Computed values

Q: What does r2SCAN with HSE06 band edges give for Zn vacancy in BeZnSi2P4 (space group I-4) (remark: further charges may be stable)?
A: The ZPL (e⁻ capture at q = +2) is 1.21 eV, the Franck–Condon shift for electron capture at charge +2 is 0.24 eV, the average vibrational quantum for electron capture by a centre of charge +2 is 36 meV, the lower bound on the electron–phonon coupling strength (Huang–Rhys S) for electron capture at defect charge +2 is 6.7, the classical nonradiative multiphonon (NMP) barrier for electron capture in charge state +2 is 0.98 eV and the luminescence band maximum for radiative capture of an electron by the defect with charge +2 is 0.97 eV.

Task: estimate the r²SCAN result for the Ti₂AlC (011̄2) surface (space group R3m) (top layer Al, then Ti).
Answer: WF 3.8 eV

Q: What does r2SCAN with HSE06 band edges give for an aluminum substitutional on magnesium (AlMg) in Mg₂SnGeN₄ (space group Pmn2₁)?
A: The E(+1/0) - E_VBM is 2.70 eV and the E_CBM - E(+1/0) is 0.03 eV.

Task: estimate the r²SCAN result for the (01-12) surface of La2Rh3Ir (space group R-3m) (ending in half a plane of La over 2 Rh and, on the other side, ending in half a plane of La over RhIr).
Answer: mean surface excess energy per unit area 1.63 J/m² and half the trace of the mean surface stress tensor (tensile positive) 1.9 N/m

Task: estimate the r²SCAN result for the neutral cobalt vacancy (VCo) in Hf₆CoGa₂ (space group P6̄2m) (Co-rich).
Answer: formation energy E_f 1.5 eV

Q: What does r2SCAN+rVV10 give for the (111) surface of LaSe2 (space group P4/nmm) (ending in La over Se)?
A: The WF is 4.5 eV.

Task: estimate the r²SCAN result for the TeOF₂ (001) surface (space group P2₁) (top layer F, then Te, from the bulk band edges).
Answer: ionization potential 8.0 eV

Q: What does r2SCAN with HSE06 band edges give for Al on Si's site in orthorhombic Sr2Si (space group Pnma)?
A: The photoluminescence linewidth at 300 K for recombination of a valence-band hole with the defect in charge state -1 is 0.23 eV.

Q: What does r²SCAN give for the Ca(N₃)₂ (001) surface (space group Fddd) (top layer half a layer of N, then Ca)?
A: The shift of the outer N atoms toward the vacuum, relative to the slab midplane is 0.01 Å.

Q: What does HSE06 give for the Ba₂YAlO₅ (001) surface (space group P2₁/c) (top layer O, then O and Ba, from the bulk band edges)?
A: The E_vac − E_CBM is 0.8 eV.

Experimentally, Ge (Fd-3m) has a defect level above the valence band of 0.01 eV (for B, acceptor ionization energy) and a defect level above the valence band of 0.01 eV (for B, acceptor, substitutional).
Q: What does r2SCAN with HSE06 band edges give for B on Ge's site in diamond-cubic Ge (space group Fd-3m)?
A: The E(0/-1) - E_VBM is 0.01 eV and the E_CBM - E(0/-1) is 0.75 eV.

Q: What does r²SCAN give for Cl migration by the interstitial mechanism in La2O3 (hexagonal, charge -1) (remark: In r2SCAN a form with the displaced host atom further from the guest, or the host further rearranged, lies up to 0.4 eV below the lowest compact form; this method missed its lab check)?
A: The migration barrier in the (0 0 1) plane is 0.95 eV.